DFT results

## ordered ZrSi0.75Ge1.25 (Cm, #8)
DFT-PBEsol results
polycrystalline P-wave velocity: 6.104 km s⁻¹
isotropic aggregate V_S: 3.681 km s⁻¹
elastic-constant Debye temperature T_D: 469.5 K

## LuNbAl4 (F-43m, #216)
optB88-vdW results
polycrystalline P-wave velocity: 6.019 km s⁻¹
isotropic aggregate V_S: 3.663 km s⁻¹
elastic-constant Debye temperature T_D: 464.5 K

## Al4PAsSb2 (Amm2, #38)
DFT-PBEsol results
polycrystalline P-wave velocity: 5.413 km s⁻¹
isotropic aggregate V_S: 3.028 km s⁻¹
elastic-constant Debye temperature T_D: 342.4 K

## AlNb2Mo2W (Cm, #8)
DFT-PBEsol results
polycrystalline P-wave velocity: 5.569 km s⁻¹
isotropic aggregate V_S: 2.683 km s⁻¹
elastic-constant Debye temperature T_D: 356.7 K